| Formula | Symmetry | System | Method | Remark | Result |
|---|---|---|---|---|---|
| Zr₂RuCo₃ | R3̄m, #166 | - | DFT (r2SCAN) | doubtful: the cells may be in different spin or electronic states, so their differences needn't come from the stated change | lowest optical-branch frequency at the BZ center (negative for an imaginary mode) 80.73 1/cm |
| InGa₂B₂As₅ | R3m, #160 | - | DFT-PBEsol | - | lowest optical-branch frequency at the BZ center (negative for an imaginary mode) 36.52 1/cm |
| LiMgBO₃ | P1̄, #2 | lattice fixed to that of LiCdBO₃ | DFT (r2SCAN) | - | lowest optical-branch frequency at the BZ center (negative for an imaginary mode) 99.26 1/cm; mean electronic dielectric constant ε_∞ 2.522; mean long-wavelength refractive index 1.588 |
| GaAl₅SbAs₅ | P3m1, #156 | - | GFN1-xTB (tight binding) | - | lowest optical-branch frequency at the BZ center (negative for an imaginary mode) -39.16 1/cm |
| NiAg7 | Fm-3m | - | DFT-PBEsol | - | lowest optical-branch frequency at the BZ center (negative for an imaginary mode) 58.86 1/cm; electron-phonon interaction constant lambda 0.091; 300 K electron mean free path 44.48 nm |
| BaPbCl₄ | P4/mmm, #123 | - | DFT (LDA) | - | lowest optical-branch frequency at the BZ center (negative for an imaginary mode) 44.96 1/cm; mean electronic dielectric constant ε_∞ 3.983; mean long-wavelength refractive index 1.996; signed birefringence (n_ε − n_ω) -0.035 |
| WGe₂ | I4/mmm, #139 | - | SevenNet-l3i5 (machine-learned potential) | - | lowest optical-branch frequency at the BZ center (negative for an imaginary mode) 121.8 1/cm |
| Hf2CrN3 | Immm | -1.5% biaxial strain in the (001) plane | DFT-PBEsol | - | lowest optical-branch frequency at the BZ center (negative for an imaginary mode) 135.8 1/cm |
| ordered InP₀.₂₅As₀.₂₅Sb₀.₅ | R3m, #160 | - | GAM | - | lowest optical-branch frequency at the BZ center (negative for an imaginary mode) 32.53 1/cm |
| In2Te5 | C2/m | +2.25% uniaxial strain along [010], other dimensions held | r2SCAN+D3(BJ) | - | lowest optical-branch frequency at the BZ center (negative for an imaginary mode) 10.86 1/cm |
| Y2Cu2Te | P-6m2 | - | DFT-PBEsol | - | lowest optical-branch frequency at the BZ center (negative for an imaginary mode) 78.22 1/cm |
| KAgC2 | P4/mmm | - | vdW-DF2 | - | lowest optical-branch frequency at the BZ center (negative for an imaginary mode) 63.69 1/cm |
| ScI₃ | R3̄, #148 | ε_biax = +3% in the (0001) plane, all other strains zero | r2SCAN+D3(BJ) | - | lowest optical-branch frequency at the BZ center (negative for an imaginary mode) 41.42 1/cm |
| RbPbIrH₆ | F4̄3m, #216 | - | LC-ωPBE | - | lowest optical-branch frequency at the BZ center (negative for an imaginary mode) 28.53 1/cm |
| ordered PbS₀.₂₅Se₀.₅Te₀.₂₅ | P4/mmm, #123 | - | DFT (r2SCAN) | - | lowest optical-branch frequency at the BZ center (negative for an imaginary mode) -70.10 1/cm |
| KCoTe2 | R3m | on the lattice of KCoSe2 | hybrid DFT (HSE06) | - | lowest optical-branch frequency at the BZ center (negative for an imaginary mode) 140.2 1/cm |
| MgLaAu₂Zn₂ | P3̄m1, #164 | - | PET-OMat-S (machine-learned potential) | - | lowest optical-branch frequency at the BZ center (negative for an imaginary mode) 51.91 1/cm |
| LiSb3O4Cl2 | Amm2 | +3% biaxial strain in the (100) plane | DFT (r2SCAN) | - | lowest optical-branch frequency at the BZ center (negative for an imaginary mode) 56.82 1/cm |
| NaLiSeO4 | F-43m | - | MACE-MPA-0+D3(BJ) (machine-learned potential) | - | lowest optical-branch frequency at the BZ center (negative for an imaginary mode) -173.7 1/cm |
| YCa2SbO6 | R3 | - | SevenNet-0 (machine-learned potential) | - | lowest optical-branch frequency at the BZ center (negative for an imaginary mode) 148.6 1/cm |
| ordered MoS₀.₅Se₀.₅Te | Pm, #6 | - | r2SCAN+rVV10 | - | lowest optical-branch frequency at the BZ center (negative for an imaginary mode) 106.5 1/cm |
| CaMnSi₂O₆ | R3̄, #148 | uniaxially strained by -3% along [112̄0] | LC-ωPBE | - | lowest optical-branch frequency at the BZ center (negative for an imaginary mode) 127.2 1/cm |
| MgAgGaTe3 | Cm | - | HSE03 | - | lowest optical-branch frequency at the BZ center (negative for an imaginary mode) 34.85 1/cm |
| LaTaAsO | P4/nmm | - | hybrid DFT (HSE06) | - | lowest optical-branch frequency at the BZ center (negative for an imaginary mode) -74.42 1/cm |